Simulation summary

formula & symmetry & theory & formation energy from the elements [eV atom⁻¹] \\
\hline
Y₈RuAg₂ & C2/m & r2SCAN meta-GGA & -0.2 \\
Mg4TaPd15 & P4/mmm & r2SCAN meta-GGA & -0.5 \\
SrPtSn & C2/m & r2SCAN meta-GGA & -0.9 \\
LiAg₂RhBr₆ & R3 & r2SCAN+rVV10 & -0.7 \\